Simulation summary

* Cs2BeCrCl6 (No. 11): r2SCAN+rVV10 density 3.09 g/cm³, energy above competing phases 21 meV/atom, cohesive energy 3.65 eV/atom
* ThOsAl2Si (No. 107): r2SCAN meta-GGA density 8.87 g/cm³, energy above competing phases 58 meV/atom, cohesive energy 5.80 eV/atom, states at Fermi level 0.44 per eV per atom
* CsLi2(OH)3 (No. 11): r2SCAN meta-GGA density 3.22 g/cm³, energy above competing phases -22 meV/atom, cohesive energy 3.74 eV/atom
* ZrSi3C4 (No. 156): DFT (PBE) volume 11.4 Å³/atom
* Cs2YMn(CN)6 (No. 225): r2SCAN meta-GGA energy of formation -0.52 eV/atom
* MgMn4ZnAs4 (No. 121): r2SCAN+rVV10 energy of formation -0.42 eV/atom
* LiSrP (No. 194): DFT (PBE) energy of formation -1.01 eV/atom
* MgHfO2 (No. 194): r2SCAN meta-GGA calculated band gap 0.91 eV